MgGeB₂O₆ (C2/c) / HSE06 hybrid DFT / calculated least direct gap: 6.24 eV / calculated band gap with spin-orbit coupling: 5.71 eV
ThRbS₂F (P2₁/m) / HSE06 hybrid DFT / calculated least direct gap: 3.95 eV / calculated band gap with spin-orbit coupling: 3.91 eV / calculated least direct gap with spin-orbit coupling: 3.93 eV
LiHg2IO6 (R-3) / HSE06 hybrid DFT / calculated least direct gap: 2.18 eV / calculated band gap with spin-orbit coupling: 2.10 eV / calculated least direct gap with spin-orbit coupling: 2.10 eV
PuLi₇O₆ (R3) / HSE06 hybrid DFT / calculated least direct gap: 3.07 eV
InPtSr₂O₆ (P2₁/c) / HSE06 hybrid DFT / calculated least direct gap: 0.74 eV
Rb2CaSe2 (Ibam) / r²SCAN+rVV10 / calculated least direct gap: 3.02 eV
AmAl₃CaO₇ (P2₁) / r2SCAN meta-GGA / calculated least direct gap: 0.76 eV / calculated band gap with spin-orbit coupling: 0.51 eV
Dy₂RbCl₇ (Pnma) / HSE06 hybrid DFT (remark: 4f levels left out) / calculated least direct gap: 5.83 eV
CeSrRb₂S₄ (P2/m) / HSE06 hybrid DFT / calculated least direct gap: 2.30 eV / calculated band gap with spin-orbit coupling: 1.95 eV / calculated least direct gap with spin-orbit coupling: 2.17 eV
Cu2PuBr8 (C2/m) / HSE06 hybrid DFT / calculated least direct gap: 1.35 eV
TlVO₉S₂ (P2₁2₁2₁) / HSE06 hybrid DFT / calculated least direct gap: 2.96 eV / calculated band gap with spin-orbit coupling: 2.72 eV / calculated least direct gap with spin-orbit coupling: 2.95 eV
VInNa₂Br₆ (P1) / HSE06 hybrid DFT / calculated least direct gap: 1.36 eV